First-principles data

* Sc2TiZn3 in P4/mmm: HSE06 electronic DOS in a window of about ±0.2 eV centered on the Fermi energy 0.578 states/eV per atom